amorphous HfO2 with 6.7 OH per nm², surface Hf atom (bonded to 6 O, and to O of the adsorbate; 3.2 Å below the adsorbate-free surface's top heavy atom) beside intact adsorbed SiMe3(OMe), coverage 0.84 per nm² by HSE06 ΔSCF on r²SCAN+rVV10 geometries (remark: its lab check passed, but had no case like this; one small patch, and a learned potential made the glass; its calibration, in a metal, may not carry over; less sure for a transition metal in a compound) -> hafnium 4f7/2 ionisation energy referred to the adsorbate-free surface's vacuum level after calibration against a single measured line 20.80 eV
α-cristobalite SiO2(101) with 4.9 single silanols per nm², Hf atom (in C2H7HfO3Zn; bonded to 3 O, and to 2 O of the surface) of the adsorbed product of the step Hf-O-H* + ZnEt2 → Hf-O-ZnEt* + C2H6 (earlier: HfCl4 binds at O-H and loses Cl as HCl, then H2O replaces the grafted group's Cl with OH, releasing HCl (three times)), coverage 0.61 per nm² by PBEsol ΔSCF on r²SCAN+rVV10 geometries (remark: its lab check passed, but had no case like this; its calibration, in a metal, may not carry over; the product may have lower forms; less sure for a transition metal in a compound) -> hafnium 4f7/2 ionisation energy referred to the adsorbate-free surface's vacuum level after calibration against a single measured line 22.25 eV